{"compound": "V5Ru6Ga", "space_group": "Cmmm", "method": "r2SCAN meta-GGA", "ρλ along the worst axis [×10⁻¹⁶ Ω m²]": 17.7, "degree of spin polarization of the current [%]": 29}
{"compound": "Zr2TiNi4As4", "space_group": "Pm", "method": "r2SCAN meta-GGA", "ρλ along the worst axis [×10⁻¹⁶ Ω m²]": 185}
{"compound": "Nb2Cr3B4", "space_group": "P2_1/c", "method": "r2SCAN meta-GGA", "ρλ along the worst axis [×10⁻¹⁶ Ω m²]": 16.8}
{"compound": "Sc2Ir3Ge", "space_group": "R-3m", "method": "r2SCAN meta-GGA", "ρλ along the worst axis [×10⁻¹⁶ Ω m²]": 18.7}
{"compound": "Mg5CuIn4", "space_group": "P4/mmm", "method": "r2SCAN meta-GGA", "ρλ along the worst axis [×10⁻¹⁶ Ω m²]": 11.2}
{"compound": "Ca5Ni2", "space_group": "C2/c", "method": "r2SCAN meta-GGA", "ρλ along the worst axis [×10⁻¹⁶ Ω m²]": 36.9}
{"compound": "HfPd7Sb2", "space_group": "I4/mmm", "method": "r2SCAN meta-GGA", "ρλ along the worst axis [×10⁻¹⁶ Ω m²]": 37.3}
{"compound": "Nb4V2Zn3C3", "space_group": "C2/c", "method": "r2SCAN meta-GGA", "ρλ along the worst axis [×10⁻¹⁶ Ω m²]": 33.3}
{"compound": "BaIn4Ge2", "space_group": "P4_2/mnm", "method": "r2SCAN meta-GGA", "ρλ along the worst axis [×10⁻¹⁶ Ω m²]": 25.2}
{"compound": "Ag6MnF12", "space_group": "R-3", "method": "r²SCAN+U", "ρλ along the worst axis [×10⁻¹⁶ Ω m²]": 137, "degree of spin polarization of the current [%]": 100}
{"compound": "TbGa", "space_group": "Cmcm", "method": "r2SCAN meta-GGA", "ρλ along the worst axis [×10⁻¹⁶ Ω m²]": 31.2, "degree of spin polarization of the current [%]": 38}
{"compound": "TiRh3Zn2", "space_group": "Cmmm", "method": "r2SCAN meta-GGA", "ρλ along the worst axis [×10⁻¹⁶ Ω m²]": 23.5}